Simulation summary

When tetragonal Mo5W4 (I4/mmm) is calculated with PET-OMAD-S (machine-learned potential), the E_f is 0.00 eV/atom.
We ran hybrid DFT (HSE06) on tetragonal AgPdZr (I4mm) (remark: doubtful: it includes the strain energy of another functional's geometry) and found that its E_f is -0.55 eV/atom.
We ran DFT (r2SCAN) on a 2D form of rhombohedral CoO8Cl2 (R-3) (1 layer) (remark: doubtful: it includes the strain energy of another functional's geometry) and found that its E_f is -0.15 eV/atom.
When tetragonal Ag4Au4Pd (I4/mmm) is calculated with hybrid DFT (HSE06) (remark: doubtful: it includes the strain energy of another functional's geometry), the E_f is -0.10 eV/atom.
We ran DFT (PBEsol) on tetragonal AlCa2Sr (P4mm) and found that its E_f is -0.08 eV/atom.
When CdAl4Sb4S (R3m) is calculated with DFT (PBEsol) (remark: doubtful: it relaxed to a cell whose proportions differ from the given one's by over 8%), the E_f is -0.23 eV/atom.
When tetragonal Mg8CaSrGe6 (I4/mmm) is calculated with WC, the E_f is -0.42 eV/atom.
When monoclinic BiSbSSeTe (Pm) is calculated with PET-OMat-S+D3(BJ) (machine-learned potential), the E_f is -0.31 eV/atom.